DFT results

HfGe<sub>2</sub>BiO<sub>8</sub> (100) in I-4m2, #119, film 3.4 angstroms in thickness / mBEEF (remark: doubtful: it includes the strain energy of another functional's geometry) / E<sub>surf</sub>: 0.74 J m-2
ordered In<sub>0.75</sub>Ga<sub>0.25</sub>P (100) in I-42m, #121, film 14.4 angstroms in thickness / DFT (r2SCAN) / E<sub>surf</sub>: 1.08 J m-2
Rb<sub>2</sub>ZrCl<sub>4</sub>Br<sub>2</sub> (010) in C2/m, #12, film 14.5 angstroms in thickness / DFT (r2SCAN) / E<sub>surf</sub>: 0.09 J m-2
Pd6Al5 in Immm, (001) surface, 12.9 Å film / HISS (remark: doubtful: it includes the strain energy of another functional's geometry) / E<sub>surf</sub>: 1.41 J m-2
perovskite calcium ferrate(IV) in Pnma, #62, (100)-oriented surface, film 7.9 angstroms in thickness / DFT (PBEsol) / E<sub>surf</sub>: 0.98 J m-2
Pb2SeTe in P4/nmm, (110) surface, 9.4 Å film / DFT (PBEsol) / E<sub>surf</sub>: 0.22 J m-2
Ti<sub>3</sub>Cu<sub>2</sub>Al<sub>4</sub> (001) in C2/m, #12, film 6.8 angstroms in thickness / PET-MAD-S 1.6 (machine-learned potential) / E<sub>surf</sub>: 1.79 J m-2
TaMo (100) in C2/m, #12, film 11.9 angstroms in thickness / DFT (LDA) (remark: doubtful: it includes the strain energy of another functional's geometry) / E<sub>surf</sub>: 3.43 J m-2
ordered Cd<sub>0.6</sub>Hg<sub>0.4</sub>S<sub>0.4</sub>Te<sub>0.6</sub> (11-20) in R3m, #160, film 6.6 angstroms in thickness / mBEEF (remark: doubtful: it includes the strain energy of another functional's geometry) / E<sub>surf</sub>: 0.19 J m-2
Ti<sub>2</sub>TaGe (110) in P4/mmm, #123, film 7.0 angstroms in thickness / hybrid DFT (HSE06) (remark: doubtful: it includes the strain energy of another functional's geometry) / E<sub>surf</sub>: 2.02 J m-2
SrS3 in P-421m, (100) surface, 6.7 Å film / mBEEF (remark: doubtful: it includes the strain energy of another functional's geometry) / E<sub>surf</sub>: 0.25 J m-2
ZrPt<sub>6</sub>Zn<sub>5</sub> (010) in Cmmm, #65, film 6.0 angstroms in thickness / hybrid DFT (HSE06) (remark: doubtful: it includes the strain energy of another functional's geometry) / E<sub>surf</sub>: 1.65 J m-2
Y<sub>2</sub>InN (001) in Cmcm, #63, film 7.2 angstroms in thickness / HSEsol (remark: doubtful: it includes the strain energy of another functional's geometry) / E<sub>surf</sub>: 1.11 J m-2
HfTa<sub>2</sub>Nb<sub>2</sub> (10-10) in R-3m, #166, film 10.9 angstroms in thickness / DFT (r2SCAN) / E<sub>surf</sub>: 2.47 J m-2
Ti4Nb4Zn in I4/mmm, (100) surface, 14.0 Å film / DFT (LDA) (remark: doubtful: it includes the strain energy of another functional's geometry) / E<sub>surf</sub>: 2.57 J m-2
Nb<sub>4</sub>W<sub>3</sub>Mo<sub>4</sub> (110) in C2/m, #12, film 8.9 angstroms in thickness / DFT (r2SCAN) / E<sub>surf</sub>: 3.06 J m-2
MgHfCuZn (110) in F-43m, #216, film 4.5 angstroms in thickness / MACE-MPA-0 (machine-learned potential) / E<sub>surf</sub>: 1.09 J m-2
NaGeBiTe<sub>3</sub> (11-20) in P3m1, #156, film 10.8 angstroms in thickness / DFT (PBEsol) / E<sub>surf</sub>: 0.41 J m-2
AuGaS<sub>2</sub> (010) in Cc, #9, film 12.6 angstroms in thickness / hybrid DFT (HSE06) / E<sub>surf</sub>: 0.27 J m-2
Mn<sub>4</sub>Fe<sub>2</sub>PtNi<sub>3</sub> (110) in P4mm, #99, film 4.0 angstroms in thickness / DFT (PBEsol) / E<sub>surf</sub>: 2.34 J m-2
BSi<sub>2</sub>P (110) in I-42d, #122, film 5.3 angstroms in thickness / vdW-DF3-opt2 (remark: doubtful: it includes the strain energy of another functional's geometry) / E<sub>surf</sub>: 1.95 J m-2
Hf<sub>4</sub>SiP (101) in P4/mcc, #124, film 6.0 angstroms in thickness / PET-OMAD-S (machine-learned potential) / E<sub>surf</sub>: 2.06 J m-2
Nb<sub>3</sub>Ni<sub>2</sub> (110) in I4/mmm, #139, film 4.5 angstroms in thickness / hybrid DFT (HSE06) (remark: doubtful: it includes the strain energy of another functional's geometry) / E<sub>surf</sub>: 2.16 J m-2
Pb<sub>4</sub>SnSe<sub>4</sub>Te (010) in Cm, #8, film 6.5 angstroms in thickness / hybrid DFT (HSE06) / E<sub>surf</sub>: 0.39 J m-2
ordered Ba<sub>2</sub>As<sub>0.5</sub>P<sub>0.5</sub> (101) in P4/mmm, #123, film 13.2 angstroms in thickness / hybrid DFT (HSE06) (remark: doubtful: it includes the strain energy of another functional's geometry) / E<sub>surf</sub>: 0.35 J m-2
Cu<sub>5</sub>Al<sub>2</sub>Si (100) in I4/mmm, #139, film 3.8 angstroms in thickness / DFT (r2SCAN) / E<sub>surf</sub>: 1.41 J m-2
HfGe2 in Cmcm, (100) surface, 5.7 Å film / hybrid DFT (HSE06) (remark: doubtful: it includes the strain energy of another functional's geometry) / E<sub>surf</sub>: 1.84 J m-2
dicopper tin trisulfide (Cu<sub>2</sub>SnS<sub>3</sub>) in Fdd2, #43, (010)-oriented surface, film 17.1 angstroms in thickness / PET-OMat-S (machine-learned potential) / E<sub>surf</sub>: 0.39 J m-2
VB<sub>3</sub> (001) in C2/m, #12, film 5.5 angstroms in thickness / hybrid DFT (HSE06) (remark: doubtful: it includes the strain energy of another functional's geometry) / E<sub>surf</sub>: 2.93 J m-2
diyttrium tritelluride (Y<sub>2</sub>Te<sub>3</sub>) in Fddd, #70, (001)-oriented surface, film 12.9 angstroms in thickness / DFT (LDA) (remark: doubtful: it includes the strain energy of another functional's geometry) / E<sub>surf</sub>: 0.48 J m-2
AgBiOSe (101) in P4/nmm, #129, film 11.0 angstroms in thickness / hybrid DFT (HSE06) / E<sub>surf</sub>: 0.55 J m-2
VRh<sub>3</sub>Ga<sub>2</sub> (110) in P4/mmm, #123, film 8.0 angstroms in thickness / hybrid DFT (HSE06) (remark: doubtful: it includes the strain energy of another functional's geometry) / E<sub>surf</sub>: 1.82 J m-2